triclinic CrAlCa2F10 (P-1), under 3 GPa by DFT (r2SCAN) → atomic volume 12.5 Å³ per atom
tetragonal Sn2GePb (I-42d) by DFT (r2SCAN) → atomic volume 33.3 Å³ per atom
hexagonal AuNi3 (P63/mmc) by AM05 → atomic volume 12.0 Å³ per atom
triclinic GaAlIn2Se6 (P1) by hybrid DFT (HSE06) → atomic volume 27.7 Å³ per atom
cubic double perovskite ZnUBa2O6, +1.5% equibiaxial strain in (001) by DFT (r2SCAN) → atomic volume 15.0 Å³ per atom
YIrGe2 (Cmcm), at 9 GPa by hybrid DFT (HSE06) → atomic volume 18.1 Å³ per atom
Cu2HgSiS2Se2 (Fmm2) by DFT (PBEsol) → atomic volume 20.4 Å³ per atom
Ba2SnBi2 (Cmc21) by hybrid DFT (HSE06) → atomic volume 40.4 Å³ per atom